Computed values

| Compound | Space group | System | Theory | Remark | Result |
|---|---|---|---|---|---|
| CoIr₃ (112̄0) | P6̄m2, #187 | 5.4 Å film | PBEsol | - | vacuum work function 5.0 eV |
| MgBeZn2Te4 | P3m1 | (11-20) surface, 8.5 Å film | r2SCAN | - | electron affinity (EA) 2.9 eV |
| NbSiSb | P4/nmm | (101) surface, 9.9 Å film | r2SCAN+SOC | - | N(E) within ~0.2 eV of E_F 0.649 states/eV per atom |
| Al₃PtTi₂ (101̄0) | P6₃/mmc, #194 | 4.5 Å film | PBEsol | - | mean distance to the closest neighbouring atom 2.543 Å; distance between the top and bottom atomic planes of the slab 3.204 Å; shortest interatomic distance 2.462 Å |
| Ca2MnI6 | R-3 | sheet, 1 layer | r2SCAN+rVV10 | - | total magnetic moment per atom 0.6 μ_B/atom |
| AlSr₂O₃H | I4mm, #107 | Cd substitutional on Al (Cd_{Al}), 1 in 9 | r2SCAN | - | cell parameter a 3.793 Å; c-axis lattice parameter 12.96 Å; mean dopant–neighbour distance over the 5 closest atoms 2.167 Å; change in average atomic volume 3.046 % |
| NiIr₂Ge₄ | - | (001) film, about 11 Å thick (on the ordered crystal's own axes), with Co for the outermost Ir | LDA | - | N(E) within ~0.2 eV of E_F 0.581 states/eV per atom |
| ZnIrMg₄ | I4/m, #87 | Rh substitutional on Ir (Rh_{Ir}), 1 in 10 | r2SCAN | - | N(E) within ~0.4 eV of E_F 0.405 states/eV per atom |
| NiMn₂Cr | P4/mmm, #123 | - | PET-OMat-S (machine-learned potential) | - | ΔH_f 0.0 eV per atom |
| CuScGe (101̄0) | P6̄2m, #189 | 16.7 Å film | r2SCAN | - | theoretical band-gap energy 0.0 eV |
| Hf2TaS4Se2 | P3m1 | neutral Se-on-Ta antisite, 36-atom cell | HSE06 | - | N(E) within ~0.4 eV of E_F 0.168 states/eV per atom |
| Sn₄InPd₃La₂ | P4̄m2, #115 | neutral Pd vacancy (V_{Pd}) (5-fold site), 30-atom cell | HSE12s | - | N(E) within ~0.4 eV of E_F 0.371 states/eV per atom |
| Mo₂TiGe₆ | C222, #21 | neutral Ge vacancy (V_{Ge}) (next to 5 Ge, 2 Mo and 3 Ti), 36-atom cell | r2SCAN | - | N(E) within ~0.4 eV of E_F 0.389 states/eV per atom |
| SnAlBaH (112̄0) | P3m1, #156 | 6.9 Å film | HSE06 | - | IP 4.0 eV |
| SnSr₅Se₆ | C2/m, #12 | - | PBEsol | - | minimum optical phonon frequency ω_min at the Γ point (imaginary modes negative) 66.55 cm-1 |
| SnPtLu | P31m, #157 | neutral Lu vacancy (V_{Lu}), 27-atom cell | r2SCAN+D3(BJ)-ATM+SOC | - | N(E) within ~0.4 eV of E_F 0.417 states/eV per atom |
| PdCo₃ (100) | I4/mmm, #139 | 3.6 Å film | PBEsol | - | vacuum work function 4.8 eV |
| IrScO₄ (001) | P2₁/c, #14 | 3.5 Å film | optPBE-vdW | - | theoretical band-gap energy 0.5 eV |
| Zn₂Pd₅Mg (100) | I4/mmm, #139 | 10.2 Å film | PBEsol | - | N(E) within ~0.2 eV of E_F 0.240 states/eV per atom |
| La2YIn3Se6 | C2/m | - | r2SCAN | - | cell volume per atom 31 Å3/atom |
| CaCu6O8 | Fm-3m | Fe substituting for Cu, 1 in 24 | r2SCAN | doubtful: the cells may be in different spin or electronic states, so their differences needn't come from the stated change | cell parameter a 9.157 Å; change in average atomic volume 0.284 % |
| Al₃CuLa | Fmm2, #42 | - | r2SCAN | - | Θ_D (elastic) 426.3 K |
| Rb2KAt3 | P-3m1 | - | HSE06 | - | theoretical width of the largest electronic gap close to E_F 3.910 eV; theoretical energy separation between the highest filled and lowest empty states 3.910 eV |
| Co₂LaBP | I4mm, #107 | - | r2SCAN | - | cell parameter a 3.645 Å; c-axis lattice parameter 10.90 Å |
| MgPtPdGe | F-43m | - | r2SCAN | - | N(E) within ~0.2 eV of E_F 0.414 states/eV per atom; average band velocity magnitude at E_F 7.091 10⁵ m/s |
| LiFeO3 | R-3 | neutral H interstitial, 40-atom cell | HSE06 | - | theoretical energy separation between the highest filled and lowest empty states 1.998 eV; net spin magnetic moment per cell 1 Bohr magnetons; maximum local spin moment 2.780 Bohr magnetons |
| HfV3O8 | Pmmm | Fe substituting for V (site 1 of 3), 1 in 9 | HSE06 | doubtful: it includes the strain energy of another functional's geometry | substitution energy 4.3 eV |
| Fr₂Se₃ | Cmc2₁, #36 | - | HSE06 | - | theoretical band-gap energy 1.7 eV |
| RhZnLaGe₂ (100) | I4̄m2, #119 | 6.2 Å film | r2SCAN+SOC | - | N(E) within ~0.2 eV of E_F 0.612 states/eV per atom |
| Sr₂OI₂ | Ibam, #72 | Te substitutional on I (Te_{I}), 1 in 12 | r2SCAN+rVV10 | doubtful: it includes the strain energy of another functional's geometry | substitution energy 2.4 eV |
| RuZr₅ (100) | C2/m, #12 | 5.1 Å film | r2SCAN | - | mean distance to the closest neighbouring atom 2.826 Å; distance between the top and bottom atomic planes of the slab 3.062 Å; shortest interatomic distance 2.777 Å |
| RuFe₁₁Si₂ | R3m, #160 | far pair | r2SCAN | - | N(E) within ~0.4 eV of E_F 0.611 states/eV per atom; degree of spin polarisation around E_F -31.63 %; net spin magnetic moment per cell 57.21 Bohr magnetons; maximum local spin moment 2.759 Bohr magnetons; energy of the pair relative to the two isolated defects -0.485 eV |